First-principles data

HSE06 predicts that Rb$_3$YF$_6$ in #139 has a magnetic moment of 0.00 μ_B/atom.

r2SCAN+rVV10 gives IF$_3$ in #63 a magnetic moment of 0.00 μ_B/atom.

r2SCAN+rVV10 predicts that CsPdBr$_3$ in #71 has a magnetic moment of 0.00 μ_B/atom.

r2SCAN predicts that W$_4$TcSiB$_2$ in #140 has a magnetic moment of 0.00 μ_B/atom.

r2SCAN+rVV10 predicts that SrHfSe$_3$ in #63 has a magnetic moment of 0.00 μ_B/atom.

r2SCAN predicts that BiCl in #12 has a magnetic moment of 0.00 μ_B/atom.

PBEsol predicts that LiMoCrAl$_5$ in #123 has a magnetic moment of 0.00 μ_B/atom.

r2SCAN gives MgIn2S4 in P4122 a magnetic moment of 0.00 μ_B/atom.

r2SCAN gives 2H-MoTe2 in P63/mmc a magnetic moment of 0.00 μ_B/atom.

r2SCAN gives Na$_2$LaI$_5$ in #12 a magnetic moment of 0.00 μ_B/atom.

r2SCAN gives LiAs in #14 a magnetic moment of 0.00 μ_B/atom.

r2SCAN+D4 gives Hg$_4$ZrCl$_5$ in #38 a magnetic moment of 0.00 μ_B/atom.

r2SCAN predicts that PaSbO4 in I41/amd has a magnetic moment of 0.00 μ_B/atom.

r2SCAN gives NaHg in #227 a magnetic moment of 0.00 μ_B/atom.

r2SCAN gives K$_2$NbVO$_6$ in #38 a magnetic moment of 0.00 μ_B/atom.

r2SCAN gives ScAl$_3$O$_6$ in #21 a magnetic moment of 0.00 μ_B/atom.